First-principles data

At the revM06 level, SrAl2Te4 (Cccm) shows a calculated width of the largest electronic gap close to E_F of 3.698 eV and a calculated energy gap between occupied and unoccupied states of 3.698 eV.
According to mBEEF, L21 ZrPd2Sn has a density of states N(E) averaged over approximately E_F ± 0.4 eV of 0.433 states/eV per atom.
According to PBEsol, the (11-20) surface of TiPt2Al4 (R-3m) (10.7 Å film) has a surface energy σ of 1.64 J/m^2.
According to HISS+SOC, Ge substituting for Ga (site 1 of 2) in ordered Ba0.5Sr0.5GaAl (P4mm) (sublattice concentration 1/8) has a density of states N(E) averaged over approximately E_F ± 0.4 eV of 0.245 states/eV per atom.
At the r2SCAN+SOC level, a neutral Si interstitial in Si7C5Ge2 (Imm2) (pure-element reservoirs, 28-atom supercell) (remark: doubtful: it includes the strain energy of another functional's geometry) shows a defect formation enthalpy ΔH_f of 3.25 eV.
According to HSE06, the (11-20) surface of AlB3As4 (R3m) (7.0 Å slab) (remark: doubtful: this k-mesh is coarse for a metal) has a conduction band minimum below the vacuum level of 4.35 eV.
At the HISS+SOC level, the (110) surface of MgY2Au (P4/mmm) (10.4 Å slab) shows an E_vac − E_F of 3.66 eV.
At the r2SCAN level, the (0001) surface of CrIr3 (P6_3/mmc) (8.5 Å slab) shows a magnetic moment per atom of 0.39 μ_B/atom.
According to HSE06, the (110) surface of AgCu9 (Pmmm) (8.3 Å slab) (remark: doubtful: it includes the strain energy of another functional's geometry) has a surface energy σ of 1.19 J/m^2.
At the PBEsol level, a neutral interstitial O atom in SrInBi2 (P4/mmm) (32 atoms/cell) shows a density of states N(E) averaged over approximately E_F ± 0.4 eV of 0.460 states/eV per atom.
At the LDA level, an isolated sheet of Cu2MoCl6 (R-3) (2-layer-thick film) shows a density of states N(E) averaged over approximately E_F ± 0.2 eV of 0.503 states/eV per atom, a spin polarization around the Fermi energy of 99.99 % and a largest atomic spin magnetic moment of 1.646 Bohr magnetons.
At the MS1 level, Ta substituting for Nb (site 2 of 2) in HfNb2Mo3N6 (P312) (sublattice concentration 1/6) shows a density of states N(E) averaged over approximately E_F ± 0.4 eV of 0.362 states/eV per atom.
At the PET-OMAD-S+D3(BJ) (machine-learned potential) level, Zn5S2SeTe2 (R3m) shows a polycrystalline shear modulus in the Voigt-Reuss-Hill approximation of 26.54 GPa, an E_VRH of 69.99 GPa, an elastic constant C11 of 99.97 GPa, an elastic constant C12 of 49.10 GPa, an elastic constant C13 of 39.87 GPa and an elastic constant C33 of 122.2 GPa.
At the HSE06 level, K2Mg2AsSb (P4mm) shows a polycrystalline shear modulus in the Voigt-Reuss-Hill approximation of 17.68 GPa, an E_VRH of 43.30 GPa, an elastic constant C11 of 63.39 GPa, an elastic constant C12 of 7.90 GPa, an elastic constant C13 of 14.48 GPa and an elastic constant C33 of 38.76 GPa.
At the EAM (force field) level, the (0001) surface of hcp cobalt (13.9 Å slab) shows a surface energy σ of 2.31 J/m^2. Experiment gives Co (β (HCP), P63/mmc) a mean surface energy of 2.1 J/m².
According to PBEsol, Cl substituting for S (next to 2 La, 3 Tl and 1 Y) in LaYTl2S4 (P2/m) (sublattice concentration 1/16) has a calculated width of the largest electronic gap close to E_F of 1.500 eV and a calculated energy gap between occupied and unoccupied states of 0.000 eV.